According to HSE06 hybrid DFT, TbTe [Fm-3m] (-1% biaxial strain in the (110) plane) has a maximum spin magnetic moment on a single atom of 5.979 μ_B.

According to CHGNet 0.3.0+D3(BJ) (machine-learned potential), Sr3Al3Si2SbO14 [P321, #150] has a stiffness matrix element C44 of 46.34 GPa, a Poisson's ratio from the Hill-averaged bulk and shear moduli of 0.320, an aggregate compressional wave velocity V_P of 6.078 km s⁻¹, a transverse sound velocity v_t of the polycrystalline aggregate of 3.129 km s⁻¹ and a Debye temperature from elastic wave velocities of 446.1 K.

According to optB86b-vdW, CS2 [P42/mnm] has a compression modulus of 6 GPa.

According to optPBE-vdW, Ta3Co2Mo4 [P-3m1, #164] (in the Ta3W2Mo4 lattice) has a mean density of states in a window of roughly ±0.2 eV centred on E_F of 1.037 states/eV per atom, a spin polarization around the Fermi energy of 17.02 % and a maximum spin magnetic moment on a single atom of 1.404 μ_B.

According to r2SCAN meta-GGA, scheelite-type yttrium orthovanadate [I41/a, #88] (-4.5% [001] uniaxial strain, lateral dimensions fixed) has an E_strain of 19.38 meV atom⁻¹ and a uniaxial stress (+ tensile, − compressive) of -11.76 GPa.

According to vdW-DF-cx, Pb2MnMoO6 [I4/m, #87] (remark: doubtful: it includes the strain energy of another functional's geometry) has a heat of formation of -1.7 eV/atom.

At the PET-OMat-S (machine-learned potential) level, CrWNi10 [Cm, #8] shows a Voigt–Reuss–Hill shear modulus of 77.75 GPa, a Hill Young's modulus E_H of 207.3 GPa, a Poisson's ratio from the Hill-averaged bulk and shear moduli of 0.333, an aggregate compressional wave velocity V_P of 5.542 km s⁻¹, a transverse sound velocity v_t of the polycrystalline aggregate of 2.771 km s⁻¹ and a Debye temperature from elastic wave velocities of 413.1 K.

According to PET-OMAD-S (machine-learned potential), HfZr5C6 [C2/m, #12] (+0.75% equibiaxial strain in (100)) has an E_strain of 1.677 meV atom⁻¹ and an avg. in-plane stress (+ = tension) of 2.991 GPa.

According to HSE06 hybrid DFT, Zn6SSeTe4 [P3m1, #156] has a computed direct band gap of 1.482 eV.

According to HSE06 hybrid DFT, RbSeO2F [P21/m, #11] has a heat of formation of -1.6 eV/atom.

According to HSE06 hybrid DFT, ZrCoSi [Pnma, #62] (+3% (100) biaxial strain, out-of-plane dimension fixed) has a computed VBM–CBM gap of 0.0 eV.

At the r2SCAN meta-GGA level, MgMoN2 [P63/mmc] (+0.5% uniaxial strain along [11-20]) shows a m_e* of 0.60 m₀.